Computed values

TiIrO₄ (Cmmm) by PBEsol => a-axis lattice constant 6.404 Å, lattice constant b 6.441 Å, unit-cell edge length c 3.058 Å, ρ_calc 8.006 g/cm³, mean nearest-neighbour distance 1.968 Å, shortest interatomic distance d_min 1.966 Å
SrIn₂ (P6₃/mmc), (101̄1) surface, 7.6 Å thick film by RPBE+D3 => DOS near E_F (about ±0.2 eV) 0.803 states/eV per atom